DFT results

With one-shot HSE06 on r2SCAN+rVV10 orbitals and geometries, we obtain for a free-standing (001) film of 6 cation layers cut from polar orthorhombic (Pca21) Hf0.5Zr0.5O2 (polar axis c, Hf and Zr in alternate planes, 1×2 cell, with 2 × (OH⁻ added on the positive face and H⁺ added on the negative face), doped with 2 Sm for Hf and 1 O vacancy per 53 Å² cell, dopants in the outermost cation layer at the polarization's negative face) (remark: the same calculation in r2SCAN+rVV10 missed its lab check; includes a lasting rearrangement of the host; the doped film is only metastable with the dopants in the middle; includes a rearrangement of a face with the dopants in the middle) an E_seg, energy with the dopants at the segregated site minus that with them at the film center of -0.392 eV per Sm.

With one-shot HSE06 on r2SCAN+rVV10 orbitals and geometries, we obtain for a slab model of the monoclinic ZrO2 (001) surface (P21/c, free-standing, 6 cation layers) (2×1, bare, 2 Sm for Zr and 1 O vacancy per cell (54 Å²), dopants in the cation layer just beneath the outermost one) (remark: the same calculation in r2SCAN+rVV10 missed its lab check; includes a lasting rearrangement of the host; the doped film is only metastable with the dopants in the middle; includes a rearrangement of a face with the dopants in the middle) an E_seg, energy with the dopants at the segregated site minus that with them at the film center of -0.634 eV per Sm.